Formula  System  Theory  Remark  Result
Al in place of one Co atom 2.1 Å below the Al/Co-terminated CoAl(110) surface  -  BEEF-vdW on rescaled rev-vdW-DF2 geometries  the same calculation in rev-vdW-DF2 missed its lab check on pure metals  ΔE for host + Al(s) → host with Al replacing one Co + Co(s, ferromagnetic) 0.93 eV; solute segregation energy (zero at the corresponding site 4.1 Å deep, negative where this site is more stable) -0.78 eV
amorphous Si3N4 slab terminated by NH2 (4.3 nm⁻²) and NH (4.3 nm⁻²)  C atom (in CH3; bonded to 3 H, and to Si of the surface) of reacted InMe3 (split into C2H6In (on N) and CH3 (on Si)), adsorbate coverage of 0.86 per nm²  r²SCAN ΔSCF on r²SCAN+rVV10 geometries  its lab check passed, but had no case like this; one small patch, and a learned potential made the glass; the surface is metastable, as it has a lower form; other products may be lower  C 1s core ionization energy (relative to the vacuum level of the surface with no adsorbate, calibrated using one experimental peak) 288.27 eV